Calculated properties

* monoclinic GaAlO3 (C2/m): DFT (r2SCAN) density ρ 4.89 g/cm^3, formation energy with respect to competing phases 2 meV/atom, cohesion energy 5.69 eV/atom
* CsCl-type IrGa (Pm-3m): DFT (r2SCAN) density ρ 15.69 g/cm^3, formation energy with respect to competing phases 11 meV/atom, cohesion energy 5.41 eV/atom, Fermi-level density of states 0.26 per eV per atom
* gallium aluminum arsenide (GaAl3As4) (P-43m, #215): DFT (r2SCAN) density ρ 4.10 g/cm^3, formation energy with respect to competing phases 3 meV/atom, cohesion energy 3.71 eV/atom
* V3Cr2 (I4/mmm): DFT (r2SCAN) density ρ 6.75 g/cm^3, formation energy with respect to competing phases 19 meV/atom, cohesion energy 4.18 eV/atom, Fermi-level density of states 0.96 per eV per atom
* silver cadmium aluminum telluride (AgCdAlTe3) (I-42d, #122): DFT (r2SCAN) density ρ 5.43 g/cm^3, formation energy with respect to competing phases 6 meV/atom, cohesion energy 2.86 eV/atom
* YNi3ZnAl (P2/m): DFT (r2SCAN) density ρ 6.81 g/cm^3, formation energy with respect to competing phases 17 meV/atom, cohesion energy 4.34 eV/atom, Fermi-level density of states 0.58 per eV per atom
* lanthanum scandium oxide (La3ScO6) (Ia-3, #206), no spin: DFT (r2SCAN) density ρ 5.57 g/cm^3, cohesion energy 6.93 eV/atom
* potassium zinc arsenide (K4ZnAs2) (R-3m, #166): DFT (r2SCAN) density ρ 2.42 g/cm^3, formation energy with respect to competing phases -65 meV/atom, cohesion energy 2.11 eV/atom
* intermetallic BaCaBi3 (Pnna, #52): r²SCAN+rVV10 density ρ 7.66 g/cm^3, formation energy with respect to competing phases 12 meV/atom, cohesion energy 3.26 eV/atom, Fermi-level density of states 0.24 per eV per atom
* potassium platinum arsenide (K2PtAs2) (Cmcm, #63): DFT (r2SCAN) density ρ 5.00 g/cm^3, formation energy with respect to competing phases 7 meV/atom, cohesion energy 3.24 eV/atom
* silver platinum selenide (AgPt2Se4) (Fd-3m, #227): r²SCAN+rVV10 density ρ 8.80 g/cm^3, formation energy with respect to competing phases 71 meV/atom, cohesion energy 4.05 eV/atom, Fermi-level density of states 0.63 per eV per atom
* scandium hafnium oxide (ScHf7O16) (Fm-3m, #225): r²SCAN0 density ρ 10.06 g/cm^3, formation energy with respect to competing phases 153 meV/atom
* TaMo3B2C2 (Amm2, #38): DFT (r2SCAN) density ρ 10.15 g/cm^3, formation energy with respect to competing phases 34 meV/atom, cohesion energy 7.02 eV/atom, Fermi-level density of states 0.25 per eV per atom
* ZnAl2 (P-3m1): DFT (r2SCAN) density ρ 4.26 g/cm^3, formation energy with respect to competing phases 26 meV/atom, cohesion energy 2.86 eV/atom, Fermi-level density of states 0.33 per eV per atom
* CeInSb2 (C2221): r²SCAN+rVV10 density ρ 7.25 g/cm^3, formation energy with respect to competing phases 31 meV/atom, cohesion energy 3.90 eV/atom, Fermi-level density of states 0.40 per eV per atom
* chromium zirconium sulfide (CrZr3S8) (R-3m, #166): r²SCAN+rVV10 density ρ 3.67 g/cm^3, formation energy with respect to competing phases 114 meV/atom, cohesion energy 5.33 eV/atom, Fermi-level density of states 0.57 per eV per atom
* LiNbO3-type LiOsO3: DFT (r2SCAN) density ρ 8.31 g/cm^3, formation energy with respect to competing phases -34 meV/atom, cohesion energy 5.14 eV/atom
* AgCuZnSiTe4 (I-4): DFT (r2SCAN) density ρ 5.70 g/cm^3, formation energy with respect to competing phases 26 meV/atom, cohesion energy 2.96 eV/atom
* Ca8Y7Bi8TiSe32 (C2/m, #12): HSEsol density ρ 5.50 g/cm^3, formation energy with respect to competing phases 33 meV/atom
* La6Sn3O2 (I4/mmm): DFT (r2SCAN) density ρ 6.30 g/cm^3, formation energy with respect to competing phases 28 meV/atom, cohesion energy 5.25 eV/atom, Fermi-level density of states 0.49 per eV per atom
* RbFeTi3O8 (Cm): r²SCAN+U density ρ 4.41 g/cm^3, formation energy with respect to competing phases 14 meV/atom
* intermetallic IrZnIn (Pmmm, #47): DFT (r2SCAN) density ρ 10.86 g/cm^3, formation energy with respect to competing phases 9 meV/atom, cohesion energy 3.95 eV/atom, Fermi-level density of states 0.27 per eV per atom
* 2H-NbS2 (P6_3/mmc, #194), no spin: DFT (r2SCAN) density ρ 4.28 g/cm^3, cohesion energy 5.31 eV/atom, Fermi-level density of states 0.937 per eV per atom; vs experimental value: NbS2 (hexagonal, P63/mmc): density 4.41 g/cm³; NbS2 (phase not stated): cohesive energy 5.68 eV per atom
* strontium technetium oxide (SrTcO3) (Pnma, #62): DFT (r2SCAN) density ρ 6.27 g/cm^3, formation energy with respect to competing phases -61 meV/atom, cohesion energy 5.73 eV/atom
* yttrium platinum selenide (Y4PtSe3) (Cmcm, #63): optB86b-vdW density ρ 7.02 g/cm^3, formation energy with respect to competing phases 5 meV/atom, Fermi-level density of states 0.64 per eV per atom
* BaTiN2 (Cmce): DFT (r2SCAN) density ρ 4.97 g/cm^3, formation energy with respect to competing phases 21 meV/atom, cohesion energy 5.57 eV/atom
* YZr2N3 (C2/m): DFT (r2SCAN) density ρ 6.79 g/cm^3, formation energy with respect to competing phases 17 meV/atom, cohesion energy 6.93 eV/atom, Fermi-level density of states 0.26 per eV per atom
* intermetallic Mg5Au4Zn4 (I4/m, #87): DFT (r2SCAN) density ρ 8.38 g/cm^3, formation energy with respect to competing phases 31 meV/atom, cohesion energy 2.56 eV/atom, Fermi-level density of states 0.26 per eV per atom
* rock-salt CaO (Fm-3m): r²SCAN+U density ρ 3.38 g/cm^3; vs experimental value: density 3.32 g/cm³ (theoretical density)
* radium tin sulfide (Ra3Sn2S7) (P2_1/c, #14): r²SCAN+rVV10 density ρ 5.18 g/cm^3, formation energy with respect to competing phases 3 meV/atom, cohesion energy 4.30 eV/atom
* Ni2SiO4 olivine: DFT (r2SCAN) density ρ 4.95 g/cm^3, formation energy with respect to competing phases 6 meV/atom, cohesion energy 5.58 eV/atom; vs experimental value: density 4.921 g/cm³ (olivine, from X-ray cell)
* yttrium gallium telluride (Y4GaTe3) (Cmmm, #65): DFT (r2SCAN) density ρ 5.82 g/cm^3, formation energy with respect to competing phases 11 meV/atom, cohesion energy 4.67 eV/atom, Fermi-level density of states 0.33 per eV per atom